First-principles data

RuOF(a) → RuO(a) + F(a) on the Ru(0001) surface with a preadsorbed oxygen density of 7.9 atoms/nm², supercell area of 1.02 nm²
functional: rev-vdW-DF2
remark: the barrier may be too high, as the path starts above the reactants' lowest state
ruthenium-fluorine distance in the activated complex (bond being broken): 2.72 Å
magnitude of the TS imaginary frequency with the slab atoms held fixed: 75 cm^-1
Q_ads^TS (Bader, net): -0.32 e
zero-point energy correction to the forward activation energy: -0.03 eV